Calculated properties

At the r²SCAN level, a neutral platinum vacancy defect (Vac_Pt) in Au13Pt2 (#2) (supercell of 30 atoms, under gold-rich conditions) shows an E_f of 0.49 eV. At the r²SCAN level, a neutral zirconium vacancy defect (Vac_Zr) (site 1 of 3) in CO3Zr8 (#12) (36-atom host supercell, chemical potentials taken from the elemental phases) shows an E_f of 3.51 eV. At the HSE06 level, a neutral gold-on-aluminum antisite defect (Au_Al) in AgAl2Au2La (#164) (24-atom host supercell, chemical potentials taken from the elemental phases) (remark: doubtful: it includes the strain energy of another functional's geometry) shows an E_f of 0.65 eV. At the LDA level, a neutral bromine-on-chlorine antisite defect (Br_Cl) in ordered CsCl0.75Br0.25 (#221) (32-atom host supercell, chemical potentials taken from the elemental phases) (remark: doubtful: it includes the strain energy of another functional's geometry) shows an E_f of 0.13 eV. According to PET-OMat-S (machine-learned potential), a neutral Ba-on-La antisite in BaLaPd2Sb2 (P-3m1) (24-atom cell, from the pure elements) has an E_f of 1.14 eV. At the LDA level, a neutral zirconium vacancy defect (Vac_Zr) in CaZn6Zr2 (#191) (27-atom host supercell, chemical potentials taken from the elemental phases) (remark: doubtful: it includes the strain energy of another functional's geometry) shows an E_f of 3.69 eV. At the PET-OMAD-S (machine-learned potential) level, a neutral Bi vacancy (site 1 of 2) in Ba8Bi5Se (I-4) (28-atom cell, from the pure elements) shows an E_f of 1.03 eV. At the LDA level, the neutral fluorine interstitial (F_i) in AlAs7Ga5In (#160) (42-atom host supercell, chemical potentials taken from the elemental phases) (remark: doubtful: it includes the strain energy of another functional's geometry) shows an E_f of -3.05 eV. At the r²SCAN level, a neutral rhodium-on-gold antisite defect (Rh_Au) (next to 2 Au and 6 Bi) in Au2Bi4Rh (#12) (28-atom host supercell, chemical potentials taken from the elemental phases) shows an E_f of 0.11 eV. According to r²SCAN, a neutral gold vacancy defect (Vac_Au) in AuSb2Sn3 (#139) (30-atom host supercell, chemical potentials taken from the elemental phases) has an E_f of 0.98 eV. According to OFR2, the neutral krypton interstitial (Kr_i) in AgBaBi (#187) (24-atom host supercell, chemical potentials taken from the elemental phases) (remark: doubtful: it includes the strain energy of another functional's geometry) has an E_f of 2.04 eV. According to PET-OMat-S (machine-learned potential), a neutral niobium-on-molybdenum antisite defect (Nb_Mo) in CMoN4Nb4 (#156) (40-atom host supercell, chemical potentials taken from the elemental phases) has an E_f of -0.75 eV.